Computed values

transition-state theory on ωB97M-V//r²SCAN+rVV10 predicts that the reaction GeH2(g) + H* → GeH3* (insertion in a surface bond) at a surface Si atom at a step's edge on H-covered Si(001)-2×1 with unrebonded SB steps (4.73 nm² surface cell) (remark: not checked against measurements) has a log10(k/s⁻¹) from the adsorbed state at 800 °C of 10.8 and a log10(k/s⁻¹) from the adsorbed state at 1000 °C of 11.1.